Computed values

crystal, symmetry, system, functional, remark, result
the reaction Al(iPr-amd)I2* → AlI2* + iPr-amd* on Al/Cu-terminated η2-CuAl(001) (axes b < c < a), -, "iPr-amd: N,N'-diisopropylacetamidinate", harmonic transition-state theory on rev-vdW-DF2, this method missed its lab check on barriers, log10 k_fwd (s⁻¹) at 200 °C 8.2; log10 k_fwd (s⁻¹) at 300 °C 9.0; log10 k_fwd (s⁻¹) at 400 °C 9.5; base-10 logarithm of the per-site reverse rate constant in s⁻¹ at 300 °C and unit coverages 6.9; log10 of the reaction probability per incident gas molecule at 300 °C 0.0
Al(C2H5)3 on hfac-precovered (1.1 nm⁻²) Al-terminated θ-CuAl2(001), -, "1.83 nm² cell, hfac: hexafluoroacetylacetonate", r2SCAN+rVV10//rev-vdW-DF2, the same calculation in rev-vdW-DF2 missed its lab check on clean surfaces; the surface itself rearranges, adsorbate binding energy (negative = attractive) -1.42 eV
cuprite (dicopper oxide), -, "complex of a nitrogen atom occupying an oxygen lattice site and a zinc atom occupying a copper lattice site (N_O–Zn_Cu), charge state 0", r²SCAN, -, "Cu Bader charge (mean of 3 atoms, 2.3 Å from defect centre) 0.50 e; net Bader charge of one oxygen atom located 2.8 Å from the centre of the defect -1.14 e; Cu Bader charge (mean of 6 atoms, 3.2 Å from defect centre) 0.54 e; Cu Bader charge (mean of 5 atoms, 3.8 Å from defect centre) 0.55 e; O Bader charge (mean of 2 atoms, 4.1 Å from defect centre) -1.11 e; Cu Bader charge (mean of 3 atoms, 4.3 Å from defect centre) 0.55 e"
CH3CH2OH* dissociation to CH2CH2OH* + H* on PF3/Ru(0001) with 2.9 PF3 species/nm², -, slab cell with a surface area of 1.02 nm², RPBE//rev-vdW-DF2, -, "transition-state energy relative to the adsorbed reactant 0.97 eV; reverse activation barrier from the separately adsorbed products 0.70 eV; transition-state destabilization relative to the clean surface, both energies referenced to the gas (positive = less stable) 0.10 eV"
amorphous In-Ga-Zn oxide (In:Ga:Zn = 4:2:3), -, "O atom (neighbours Zn at 1.87 Å (which has 4 O), In at 2.04 Å (5 O), In at 2.12 Å (5 O)), defect-free, quenched sample 6, 1 eV broadening, energy scale calibrated to ZnO's measured peak", r2SCAN with a full core hole, not checked against measurements; a learned potential made the glass, "O K-edge absorption cross section at the 1st of 4 peaks 0.76 Mb; σ_peak (O K-edge, 2nd of 4 peaks) 0.80 Mb; σ_peak (O K-edge XAS, peak 3 of 4) 0.81 Mb; peak absorption cross section σ_peak at the oxygen K edge (4th peak out of 4) 0.49 Mb"
the gas-phase ligand exchange Ru(CH2CHCH2)2(cod) + Al(CH3)3 → Ru(CH2CHCH2)(CH3)(cod) + Al(CH2CHCH2)(CH3)2, -, "cod: 1,5-cyclooctadiene", ωB97X-D3(BJ), -, R_Ru–C (reacting bond in reactant 1) 2.17 Å; BO_Mayer(Ru–C) of the reacting bond in reactant 1 1.85; Hirshfeld atomic charge on ruthenium in reactant 1 0.40 e; second reactant's reacting Al–C bond length 1.96 Å; MBO(Al–C) for the reacting bond in the second reactant 1.05; Hirshfeld charge at the Al center of the second reactant 0.59 e
monoclinic ZrO2, P21/c, "Ca on Zr's site next to N on O's site, charge +2, spin 1/2, on the O site with 3 Zr at a mean 2.09 Å, about C1 symmetry, nucleus: Zr with 7 O at 2.04 to 2.49 Å, 3.41 Å from the atom with the most spin", HSE, the isotropic part lacks core polarization, anisotropic component (A∥ − A_iso)/2 of the ⁹¹Zr hyperfine tensor -1.47 MHz
"RuCl2(CO)3 adsorbate on RuSi(110) in the CsCl structure, terminated by both Ru and Si, carrying 14.4 preadsorbed Si per nm²", -, slab cell with a surface area of 0.97 nm², optB88-vdW//rev-vdW-DF2, the same calculation in rev-vdW-DF2 missed its lab check on clean surfaces; the surface itself rearranges, adsorbate binding energy (negative = attractive) -2.57 eV; shift in adsorption energy vs. the clean surface (positive if weaker) 0.52 eV
amorphous In-Zn oxide (In:Zn = 5:1), -, "In atom (bonded to 5 O at 2.07 to 2.28 Å) (the lower in coupling of 2 such), defect-free, quenched sample 6", LAK on r2SCAN geometries, "such values missed their lab check, which had only other elements; a learned potential made the glass", ¹¹⁵In quadrupolar coupling constant C_Q -226 MHz
cubic yttrium(III) oxide, -, "titanium atom occupying an yttrium lattice site (Ti_Y), Y site type: 6 × O at mean 2.28 Å, spin polarization 0 μB at q = +1 and 1 μB at q = 0", HISS, "the host also self-traps holes; such barriers missed their lab check, and real ones can be far lower", "ΔE_b for hole capture, q = 0 (classical, from potential energy curves along the configuration coordinate) 1.20 eV; activation barrier for capture of a hole at charge 0, Marcus model 1.11 eV"
"Al(CH3)2Cl* → Al(CH3)2* + Cl*, Al/Ni-terminated NiAl(110), 2.4 acac nm⁻² precoverage", -, "1.64 nm² cell, acac: acetylacetonate", harmonic transition-state theory on rev-vdW-DF2, "this method missed its lab check on clean surfaces' barriers; the saddle has no imaginary mode on a rigid slab; may be too fast, as any rise to the separated fragments isn't counted", "log10 k_fwd (s⁻¹) at 200 °C 12.6; log10 k_fwd (s⁻¹) at 300 °C 12.6; log10 k_fwd (s⁻¹) at 400 °C 12.6; log₁₀ of the reaction probability per gas-surface collision at 300 °C, without blocking by the layer 0.0"
gas-phase dissociative ionization e⁻ + BMe2(acac) → BMe2 + acac⁺ (rearranged) + 2 e⁻, -, acac: acetylacetonato, CCSD(T)//ωB97X-D3(BJ), not checked against measurements, 0 K thermochemical limit for the reaction 14.01 eV
V_O–2F complex near the o-HfO2(100)/a-SiO2 interface, -, located 0.3 Å inside the orthorhombic HfO2 layer from interface 1, HISS, one site in one model; shallow levels aren't counted, preferred charge state with E_F at the top of the valence band of orthorhombic HfO2 2 e; stable charge state with the Fermi level at the CBM of orthorhombic HfO2 0.00 e
conversion of gaseous Pt(CH2CHCH2)2 + H2O2 into solid Pt and gaseous 2 CH2CCH2 + 2 H2O, -, -, CCSD(T) with measured sublimation enthalpies, -, ΔH_r at 298 K -2.03 eV
zinc(II) oxide, -, "complex of a gallium atom occupying a zinc lattice site and a nitrogen atom occupying an oxygen lattice site (Ga_Zn–N_O), charge +1, spin 1/2, about Cs symmetry, nucleus: N with 1 Ga at 1.89 Å and 3 Zn at 1.99 to 2.15 Å, part of the defect and with the most spin", r2SCAN on HSE06 geometries, in a test radical the isotropic part was over 25% off the all-electron value, a_iso(¹⁴N) 40.6 MHz; dipolar hyperfine coupling T of ¹⁴N (A∥ = A_iso + 2T) 28.6 MHz
gallium(III) nitride, -, "mercury atom occupying a gallium lattice site (Hg_Ga), charge 0, spin 1/2, about Cs symmetry, nucleus: N with 3 Ga at 1.94 to 1.95 Å and 1 Hg at 2.32 Å, with the most spin", DD-PBE0 on HSE06 geometries, -, a_iso(¹⁴N) 20.8 MHz; dipolar hyperfine coupling T of ¹⁴N (A∥ = A_iso + 2T) 26.6 MHz; ¹⁴N nuclear quadrupole coupling constant 3.90 MHz; net spin within the atom's Voronoi cell 0.545 electrons
"hydroxylated anatase TiO2(001), with 4.7 terminal OH per nm²", -, "reaction O-H* + Sn(NMe2)4 → O-Sn(NMe2)3* + HNMe2 (first ligand exchange), 1.28 nm² cell", rev-vdW-DF2//r2SCAN+rVV10, r2SCAN+rVV10 missed its lab check on barriers; a barrierless path may exist; a higher saddle may lie on the way; other bonds change too; the saddle covers only a later part of the step; the saddle covers only part of the step, reverse barrier from the adsorbed products 0.43 eV
(0001) LaF3 surface, -, "ligand transfer F* + AlCl(CH3)2 → CH3* + AlFCl(CH3), which hands CH3 to a top La atom (originally bonded to 9 F; already with 2 CH3 in place of as many F), 1.33 nm² slab cell", r2SCAN+rVV10, -, C-La separation at the saddle point (bond formed in the reaction) 2.83 Å; Al-F separation at the saddle point (bond formed in the reaction) 1.78 Å; Al-C separation at the saddle point (bond broken in the reaction) 2.59 Å; lower bound for the TS imaginary mode (magnitude) 327 cm⁻¹
borosilicate glass with four B to 15 Si (modelled as Si30B8O72), -, "reaction Si-O + HCl → Si-Cl + H-O of one molecule with one Si-O bond, at the bond with the lowest transition state found", r2SCAN+rVV10, "barely checked against measurements; the glass is a bond-switching model; probably about 0.2 eV too low, to judge by coupled cluster on molecules", E_a (from the molecule's lowest state next to the bond) 1.09 eV
4H-carborundum, -, "calcium atom occupying a silicon lattice site (Ca_Si), 4H polytype, charge -2, on the Si site with 4 C at 1.88 to 1.89 Å, atom: Si with 4 C at 1.79 to 1.93 Å, 3.1 Å from the defect", HSE06 ΔSCF on r2SCAN geometries, such values missed their lab check; the frozen core may make Si's shifts 10 to 20% too large, Si 2p core-level shift relative to the same site in the perfect crystal -1.02 eV; Si 2p core-level shift with respect to the site-averaged pristine bulk value -1.00 eV
"Pca2₁ Hf0.5Zr0.5O2 with 6.25% Ca on cation sites, compensated by vacancies on 3.12% of O sites", -, "(111) thin film, in-plane biaxial strain +2%, one Hf15Zr15Ca2O62 quasirandom supercell, homogeneous ferroelectric switching along the polar/spacer layer-exchange path", r2SCAN+rVV10, this method missed its lab check; real films switch at far lower fields, "forward intrinsic coercive field (maximum-slope estimate from the switching path) 5.8 MV/cm; intrinsic switching field from the maximum slope of the energy path, backward 3.0 MV/cm"
hafnium zirconate, P-1, "interstitial palladium atom (Pd_i), alloy with ordered site occupancies", DD-RSH-CAM, a lower state may be missing; the carriers may be the host's own; a charge may not be stable; a further charge may be stable; this method missed its lab check, most positive thermodynamically stable charge state 4 e
amorphous indium-zinc oxide (1:5 In:Zn), -, "Zn atom (bonded to 5 O at 1.97 to 2.33 Å), defect-free, melt-quenched sample 3", LAK on r2SCAN geometries, such values missed their lab check; a learned potential made the glass, QCC C_Q for Zn-67 33.2 MHz
AlTiN2, I41/amd, "interstitial phosphorus diffusion, ground state P on an N site with that N atom ejected, highest saddle for diffusion in the (001) plane, P coordinated by 2 N and 1 Al, host Al relaxed off lattice sites", r²SCAN, "rough, from a coarse k-mesh", defect relaxation volume 22.4 Å^3